| crystal | space group | method | states at the Fermi level [per eV per atom] |
|---|---|---|---|
| CsCl-type ScCu | - | r2SCAN | 0.62 |
| TaCoZn$_2$ | P4mm, tetragonal | r2SCAN | 0.48 |
| Au$_7$Zn$_3$ | C2/m, monoclinic | r2SCAN | 0.27 |
| WRu3 | I4/mmm | r2SCAN | 0.77 |